First-principles data

With r2SCAN+rVV10, we obtain for a single Mo adatom on single-layer WS₂ with its in-plane lattice constant expanded by 3% in both directions (remark: the adatom is metastable, as it's lower once it enters or rearranges the surface) a distance to the closest W atom at the energetically most favorable site of 2.21 Å, an adatom height at the lowest-energy site, relative to the outermost atom of the clean surface of -0.39 Å and a magnitude of the adatom's Hirshfeld magnetic moment (spin only) at the lowest-energy site of 0.00 μB.
With BEEF-vdW on rev-vdW-DF2 geometries, we obtain for an ordered monolayer of the sulfonic acid C6H6O3S (R-SO3H → RSO3* + ½ H2, R = phenyl) on bare (111)-oriented aluminum surface (remark: this kind of calculation missed its lab check) a molecular areal density of lowest energy per molecule (candidates 3.63, 4.15 and 4.84) of 3.63 molecules/nm².
Calculations on the dissociation of adsorbed CH₃OH into adsorbed CH₃O and H on Ir(211) at an EtCp precoverage of 1.6 nm⁻² (slab cell with a surface area of 1.82 nm²) with harmonic transition-state theory on optB88-vdW//rev-vdW-DF2 (remark: the same calculation in rev-vdW-DF2 missed its lab check on clean surfaces' barriers; any barrier to entering the layer is left out) yield a log10(reaction probability per collision from the gas) at 300 °C, site blocking by the layer ignored of 0.0.
With HSE06 hybrid DFT, we obtain for a vacancy of Cu in Cu2O [Pn-3m] (net spin 1 μB at charge 0 and 0 μB at charge -1, in a metastable form at charge 0) (remark: from an extrapolated curve; such barriers missed their lab check, and real ones can be far lower) a hole capture barrier Eb (classical, CCD, initial charge state q = -1) of 0.27 eV.
With HSE06 ΔSCF on r2SCAN+rVV10 geometries, we obtain for a surface Ge atom (bonded to 3 Ge, and to N of the adsorbate; 0.5 Å below the adsorbate-free surface's top heavy atom) beside intact adsorbed NMe3 on p(2×2) asymmetric-dimer reconstruction of clean Ge(100) (θ = 0.78 nm⁻²) (remark: a 3p hole stands in for the 3d one) an EB(Ge 3d5/2) (adsorbate-free surface E_vac = 0, calibrated to one experimental line) of 34.25 eV and a binding energy offset of the germanium 3d5/2 photoemission peak from the substrate's own peak of 0.43 eV.
Calculations on the dissociation step *Si(CH₃)₃(OH) → *Si(CH₃)₂(OH) + *CH₃ on the (110) facet of W with r2SCAN+rVV10//rev-vdW-DF2 (remark: not checked against measurements) yield a reaction energy relative to isolated adsorbed species, without coadsorbate interactions of -1.29 eV.
Calculations on the etch step (*O)2SiF2 + HCl(g) → (*O)SiClF2 + *OH (HCl breaking the Si-O back bond; once the site has reacted with 1 HF) on α-quartz SiO₂(101̄0) with 7.6 vicinal silanols per nm² (A_cell = 1.31 nm²) with HSE06-D3(BJ)//r2SCAN+rVV10 (remark: r2SCAN+rVV10 missed its lab check on barriers) yield a ΔE‡ relative to the adsorbed reactants of 1.53 eV, a transition-state energy minus the sum of the isolated reactant energies of 1.16 eV and a reverse barrier height of 0.81 eV.
With PBE0-D3(BJ)//ωB97X-D3(BJ), we obtain for the gas-phase ligand exchange Hf(N(CH3)2)3Cp + Si2H6 → HfH(N(CH3)2)2Cp + CH3N(CH3)SiH2SiH3 (remark: not checked against measurements) a ΔrH(298 K) of 46.1 kJ/mol.
Calculations on the sublimation 1/2 Sr2(iPr-guan)4(s) → SrC18H40N6(g) (2 formula units per primitive cell of the P1̄ molecular crystal) with r2SCAN+rVV10//rev-vdW-DF2 (remark: the same calculation in rev-vdW-DF2 missed its lab check on differences between like compounds) yield a static-lattice sublimation energy of 214.9 kJ/mol and a ΔH_subl at 298 K (est., static energy less 2RT) of 210.0 kJ/mol.
Calculations on an O atom (bonded to 2 In and 1 Zn at 1.89 to 2.16 Å) in a-InZnO (In:Zn = 2:1) (pristine structure from quench run 4) with LAK on r2SCAN geometries (remark: such values missed their lab check; a learned potential made the glass) yield a ¹⁷O QCC (C_Q) of 3.22 MHz.
Calculations on the wet-chemical oxidation of the Ge-Si bond of the SiGe model cluster Ge(OH)₃-SiH₃ by AcOOH with HF in water (3 additional explicit water molecules, 1 M preassociated etchant, stepwise oxidation) with r2SCAN-D4/SMD//B3LYP-D4 (remark: this method missed its lab check; in ωB97M-V/SMD it lies below a neighboring minimum, so is no barrier from that side) yield a Gibbs free energy change at 25 °C from the isolated reactants to the third transition state (transfer of hydrogen) of 33.3 kJ/mol and a relative Gibbs energy of transition state 6 (separated reactants = 0), H transfer, 25 °C of -11.0 kJ/mol.
Calculations on single Re atom on unsupported 1H-phase WSe₂ monolayer with one substitutional O at an upper-face Se site (at the preferred binding site) with r2SCAN+rVV10 (remark: a lower state that displaces an atom of the sheet isn't counted) yield a height relative to the layer mid-plane (negative below) of 1.31 Å, a QB(Re) of 0.48 e, a m_Hirshfeld(Re) of 0.17 μB, a total spin moment M_tot of 1 μB, a r_min(Re–O) of 1.98 Å and a r_min(Re–W) of 2.27 Å.
Calculations on an O atom (bonded to 2 In and 2 Ga; 3.83 Å from the defect) at an O vacancy (charge 0; the missing O was bonded to 2 In and 2 Ga; nearest metals In at 2.0 Å, Ga at 2.0 Å, Ga at 2.4 Å, In at 2.9 Å and In at 3.4 Å) in a-InGaO (In:Ga = 1:1) with LAK on r2SCAN geometries (remark: such values missed their lab check; a learned potential made the glass) yield a ¹⁷O QCC (C_Q) of -3.24 MHz.
With HSE06 hybrid DFT, we obtain for Ti on Hf's site next to interstitial Li in monoclinic HfO2 [P21/c] (charge -1, spin 1, about C1 symmetry, nucleus: Ti with 7 O at 2.09 to 2.38 Å and 1 Li at 2.31 Å, part of the defect and with the most spin) (remark: transition-metal guests' couplings missed their lab check; the orbital term is left out, and may be large) an A_dip(⁴⁷Ti) (A∥ = A_iso + 2A_dip) of -3.33 MHz.
Calculations on N substituting for P complexed with O substituting for P (NP–OP) in GaP (charge state +1, Cs symmetry) with RPBE at r2SCAN's lattice yield a shortest N–Ga bond length at the defect (64-site supercell, single k-point) of 1.974 Å and an average distance between the defect O and its 3 neighbouring Ga atoms in a supercell of 64 lattice sites sampled at a single k-point of 2.042 Å.
With r2SCAN meta-GGA, we obtain for H at the Σ11 (332)[1-10] symmetric tilt grain boundary in fcc Cu (interstitial, 3.34 solute atoms per nm²) a minimum H-Cu internuclear distance of 1.74 Å, a hydrogen solute charge by Bader partitioning of -0.30 e and a change in grain boundary normal expansion with respect to the clean boundary of 0.07 Å.
Calculations on a surface Zr atom (bonded to 6 O, and to N of the adsorbate; 1.5 Å below the adsorbate-free surface's top heavy atom; one of 2 alike) beside intact adsorbed Sn(NMe2)4 on monoclinic ZrO₂(1̄11) hydroxylated to 4.5 bridged OH groups/nm² (θ = 0.75 nm⁻²) with r2SCAN ΔSCF on r2SCAN+rVV10 geometries (remark: its lab check passed, but had no case like this; a bond of the surface opens; less sure for a transition metal in a compound) yield a Zr 3d5/2 initial-state shift vs. the substrate line of -0.07 eV.
Calculations on Rh in place of one Ru atom 0.2 Å below the Ru/Si-terminated CsCl-type RuSi(110) surface with rev-vdW-DF2 yield a perpendicular height of rhodium measured from the outermost atoms of the clean surface of -0.17 Å, a Δr(Rh) relative to the lattice site of 0.00 Å, a minimum Rh–Si interatomic distance of 2.46 Å, a minimum Rh–Ru interatomic distance of 2.89 Å, a Bader effective charge of Rh of -0.70 e and a maximum displacement of the host atoms of 0.03 Å.
With TASK on r2SCAN geometries, we obtain for InGaZnO₄ (space group R3m) doped with 1.4×10²¹ cm⁻³ La on 11.1% of the Ga sites (crystal with separate Ga and Zn layers, neutral dopants in a periodic supercell, undoped r2SCAN lattice parameters, without SOC) (remark: not checked against measurements) a conduction electron group velocity as a fraction of the undoped band's at the filling level for one electron per dopant atom, corrected for folding by the dopant superlattice of 1, a retained spectral weight (unfolded conduction band, at the level for 1 electron/dopant) of 91 %, a fraction of conduction-band weight on lanthanum at the level one electron per dopant would fill to of 1.9 % and a host CB weight on the substitution site before doping (at EF for one electron per dopant) of 2.1 %.
Calculations on the band of the rock of CH3 bonded to Si (mixed with the antisymmetric Si-C stretch of CH3 bonded to Si; motion of the slab's own bonds; the 3rd highest in wavenumber of 3 such; 2 modes per cell) at the reacting site after the step N-H* + SiMe3(NMe2) → N-SiMe3* + HNMe2 on (101̄0) surface of β-Si₃N₄ bearing 4.5 NH₂ and 4.5 NH per square nanometer (1.3 nm² per periodic cell) with DFT (PBEsol) (remark: not checked against measurements; the product may have lower forms; less sure, as it couples to atoms that were held; rough, from few k-points) yield an infrared intensity per cell, sum of the two in-plane polarizations of 130 km/mol.
Calculations on an O atom (bonded to 1 Ga and 2 Zn; 2.82 Å from the defect) at an O vacancy with one H 2.8 Å away (charge -1; as H on metal; the missing O was bonded to 2 In, 1 Ga and 1 Zn; the metals nearest to the vacant site are In at 1.5 Å, In at 2.1 Å, Zn at 2.2 Å, Ga at 2.2 Å and Ga at 3.4 Å) in a-InGaZnO (In:Ga:Zn = 3:1:2) with LAK on r2SCAN geometries (remark: such values missed their lab check; a learned potential made the glass; metals trap two of the electrons, and in HSE06 such forms are almost never as stable as charge +1) yield a ¹⁷O QCC (C_Q) of 4.74 MHz.
Calculations on interstitial Au (Auᵢ) in hafnon (HfSiO₄) with HSE06 hybrid DFT (remark: a further charge may be stable; a lower state may be missing; the carriers may be the host's own; this method missed its lab check) yield a highest stable charge q of 3 e and a lowest charge state that is stable of -1 e.
Calculations on an N atom (bonded to H, and to Si of the surface) of intact adsorbed NH on (2×1)-reconstructed Si₀.₅Ge₀.₅(100) with each dimer atom capped by a single H (θ = 0.82 nm⁻²) with r2SCAN on r2SCAN+rVV10 geometries (remark: one random arrangement of the alloy; at best metastable, as a reacted form is lower; a bond of the surface opens) yield a N Bader charge (ground state) of -1.67 e, a Bader charge of N with the core hole (hole charge included) of -1.42 e and a gain in QTAIM electron population of the adsorbate due to the core hole (exaggerates the charge transfer) of 0.51.
Calculations on an adsorbed antimony cluster of 6 atoms on clean MgO(100) (unreacted adsorbed state) with HSE06+D3(BJ)//r2SCAN+rVV10 (remark: the same calculation in r2SCAN+rVV10 missed its lab check; the flat form isn't level) yield a heaped or upright minus flat-lying energy difference of -1.77 eV.